- MnCu3Zn4 [P4/mmm], (100) in-plane biaxial strain of +1.5%, no out-of-plane cell relaxation: MS1 net spin moment 0.36 μB/atom
- UNI, nanosheet: PBEsol net spin moment 0.67 μB/atom
- Mn3Pd5 [P2/m]: r2SCAN net spin moment 0.00 μB/atom
- HfFe2Al [Fm-3m], -1% [110] uniaxial strain: HISS net spin moment 0.25 μB/atom